* Ru self-diffusion along the coincidence interface of Ru(0001) with bcc Ta(110), commensurate 6:5 supercell, rotated 19.5°, with Ta strained 0.2%/-1.8%: DFT-PBEsol (remark: the same calculation in r2SCAN missed its lab check; an idealized interface; may depend on the cell's width) Ru self-interstitial formation energy 2.71 eV